Calculated properties

Task: estimate the PBEsol result for the band of the wag of CH2 bonded to C and S (mixed with the rock of CH3 bonded to C; one mode per cell) at the reacting site after the step OH* + EtSH → SEt* + H2O on hydroxylated (-111) surface of monoclinic HfO<sub>2</sub> with 2.3 terminal OH/nm² and 2.3 bridging OH/nm² (lateral cell size 1.3 nm²) (remark: such values missed their lab check in r2SCAN+rVV10; the product may have lower forms).
Answer: harmonic vibrational frequency 1219 1/cm

Task: estimate the rev-vdW-DF2 result for the band of the bend of OH bonded to Si (mixed with the Si-O stretch of OH bonded to Si; one mode per cell) at the reacting site before the step O-H* + SiMe3(NMe2) → O-SiMe3* + HNMe2 on dried amorphous SiO2, with strained, exposed Si and 1.4 free OH per nm² (1.5 nm² cell) (remark: such values missed their lab check in r2SCAN+rVV10; one small patch, and a learned potential made the glass).
Answer: harmonic vibrational frequency 835 1/cm

Task: estimate the r²SCAN+rVV10 result for the band of the symmetric C-H stretch of CH3 bonded to N (3 modes per cell) at the reacting site after the step Si-H* + Hf(NEtMe)4 → Si-Hf(NEtMe)3* + HNEtMe on H-terminated Si(111) (one H per surface Si atom) (lateral cell size 1.2 nm²) (remark: the product may have lower forms).
Answer: intensity-weighted mean harmonic frequency 2934 1/cm, ν<sub>anh</sub> (Morse estimate) 2798 1/cm and harmonic frequency with H replaced by D 2105 1/cm

Task: estimate the HSE06 at r²SCAN's lattice result for the nitrogen-hydrogen pair (N<sub>O</sub>–H<sub>i</sub>) in A-La<sub>2</sub>O<sub>3</sub> (charge 0, at a 6-fold site of O, C3v symmetry, local vibrational mode: the highest of 2, mainly a stretch of N-H).
Answer: harmonic frequency 3430 1/cm

Task: estimate the rev-vdW-DF2 result for the band of the antisymmetric Ge-H stretch of GeH3 bonded to Ge (2 modes per cell) at the reacting site before the step GeH3* → GeH* + H2(g) (at the two atoms of one dimer (Ge-GeH3 and Ge-H)) on Ge(001)-2×1 with all other surface sites capped by H (lateral cell size 2.6 nm²).
Answer: intensity-weighted mean harmonic frequency 2065 1/cm

Q: What does r²SCAN+rVV10 give for the band of the bend of GeH bonded to two Ge and Si (2 modes per cell) at the reacting site after the step Si-H* + Hf(NMe2)4 → Si-Hf(NMe2)3* + HNMe2 on H:Si<sub>0.5</sub>Ge<sub>0.5</sub>(100)-2×1 with both atoms of every dimer singly H-terminated (lateral cell size 1.2 nm²) (remark: one random arrangement of the alloy; the product may have lower forms)?
A: The intensity-weighted mean harmonic frequency is 587 1/cm and the harmonic frequency with H replaced by D is 422 1/cm.

Q: What does PBEsol give for the band of the bend of CH bonded to two C and Hf (the 4th highest in wavenumber of 5 such; 2 modes per cell) at the reacting site after the step N-H* + HfCp(NMe2)3 → N-Hf(C5H5)(NMe2)2* + HNMe2 on β-Si<sub>3</sub>N<sub>4</sub>(0001) with NH<sub>2</sub> and NH coverages of 6.0 and 6.0 nm⁻² (lateral cell size 1.5 nm²) (remark: such values missed their lab check in r2SCAN+rVV10; the product may have lower forms)?
A: The intensity-weighted mean harmonic frequency is 888 1/cm.

Q: What does HSE06 at r²SCAN's lattice give for an interstitial hydrogen atom in c-In<sub>2</sub>O<sub>3</sub> (charge +1, C1 symmetry, local vibrational mode: the 2nd highest of 4, a bend or wag of H across its bond to O)?
A: The harmonic frequency is 1036 1/cm.

Task: estimate the RPBE at r²SCAN's lattice result for the boron-fluorine pair (B<sub>Si</sub>–F<sub>O</sub>) in HfSiO<sub>4</sub> [I4<sub>1</sub>/amd] (charge 0, Cs symmetry, local vibrational mode: the highest of 3) (remark: its lab check passed, but had no case like this).
Answer: harmonic frequency 1208 1/cm

Task: estimate the PBEsol at r²SCAN's lattice result for interstitial H next to interstitial O in InGaZnO4 [P2/m] (Ga and Zn ordered in rows, charge +1, C1 symmetry, local vibrational mode: the highest of 4, mainly a stretch of O-H) (remark: rough, as the stretch pulls hard on its neighbours).
Answer: harmonic frequency 2993 1/cm

Q: What does PBEsol give for the band of the O-H stretch of OH bonded to two Al (the lower in wavenumber of 2 such; 4 modes per cell) at the reacting site before the step O-H* + HfI4 → O-HfI3* + HI on α-Al<sub>2</sub>O<sub>3</sub>(0001) (hydroxylated, bridging OH: 15.3 nm⁻²) (lateral cell size 1.4 nm²) (remark: such values missed their lab check in r2SCAN+rVV10)?
A: The intensity-weighted mean harmonic frequency is 3675 1/cm.

Q: What does PBEsol at r²SCAN's lattice give for Cl on O's site next to N on O's site in monoclinic ZrO2 [P21/c] (charge +3, at a 3-fold site of O, C1 symmetry, local vibrational mode: the only one, mainly a stretch of O-N) (remark: its lab check passed, but had no case like this)?
A: The harmonic frequency is 1024 1/cm.

Task: estimate the PBEsol result for the band of the antisymmetric Si-C stretch of CH3 bonded to Ru and Si (one mode per cell) at the reacting site before the step Cl* + SiMe3* → SiMe3Cl (earlier: SiMe3Cl dissociates at its bond to Cl) on clean Ru(0001) (lateral cell size 1.0 nm²) (remark: such values missed their lab check in r2SCAN+rVV10).
Answer: harmonic vibrational frequency 611 1/cm

Task: estimate the ωB97X-D3(BJ) result for gaseous TaOI2⁻ (triplet, anion of: diiodooxotantalum) (remark: a ground state's spin is unsure).
Answer: harmonic vibrational wavenumber (mode 1 of 6, in increasing order) 42 1/cm, harmonic vibrational wavenumber (mode 2 of 6, in increasing order) 71 1/cm, harmonic vibrational wavenumber (mode 3 of 6, in increasing order) 140 1/cm, harmonic vibrational wavenumber (mode 4 of 6, in increasing order) 162 1/cm, harmonic vibrational wavenumber (mode 5 of 6, in increasing order) 220 1/cm and harmonic vibrational wavenumber (mode 6 of 6, in increasing order) 968 1/cm

Q: What does r²SCAN+rVV10 give for the band of the Al-F stretch of F bonded to Al (one mode per cell) on AlN(10-10), with one F on each top Al and one H on each top N (lateral cell size 0.9 nm²)?
A: The harmonic vibrational frequency is 849 1/cm and the harmonic frequency with H replaced by D is 855 1/cm.

Q: What does RPBE at r²SCAN's lattice give for the carbon-zinc pair (C<sub>O</sub>–Zn<sub>Ga</sub>) in beta-Ga<sub>2</sub>O<sub>3</sub> (charge +3, at a 4-fold site of Ga and a 3-fold site of O, C1 symmetry, local vibrational mode: the highest of 3, mainly a stretch of O-C) (remark: its lab check passed, but had no case like this)?
A: The harmonic frequency is 1464 1/cm.

Q: What does rev-vdW-DF2 give for the band of the O-H stretch of hydrogen-bonded OH bonded to Si (12 modes per cell) on 4H-SiC(0001), with one OH on each top Si atom (1.0 nm² cell) (remark: an idealized termination)?
A: The intensity-weighted mean harmonic frequency is 3487 1/cm.

Q: What does ωB97X-D3(BJ) give for gaseous VCl2 (name: vanadium dichloride)?
A: The harmonic vibrational wavenumber (mode 1 of 4, in increasing order) is 36 1/cm, the harmonic vibrational wavenumber (mode 2 of 4, in increasing order) is 40 1/cm, the harmonic vibrational wavenumber (mode 3 of 4, in increasing order) is 336 1/cm and the harmonic vibrational wavenumber (mode 4 of 4, in increasing order) is 493 1/cm.

Q: What does rev-vdW-DF2 give for the band of the skeletal bend at Mo bonded to C, Cl and two O (mixed with the Mo-Cl stretch of Cl bonded to Mo; one mode per cell) at the reacting site after the step C-H* + MoO2Cl2 → C-MoO2Cl* + HCl on diamond(111) with each topmost C atom bonded to one H atom (lateral cell size 0.9 nm²) (remark: the product may have lower forms; less sure, as it couples to atoms that were held)?
A: The harmonic vibrational frequency is 342 1/cm.